Calculated properties

Task: estimate the r2SCAN+rVV10 result for orthorhombic Bi₂PdHfO₆ (Pmna).
Answer: E_f -1.87 eV per atom

Q: What does r2SCAN+U+rVV10 give for NiSn2O5 (Cmcm)?
A: The E_f is -1.68 eV per atom.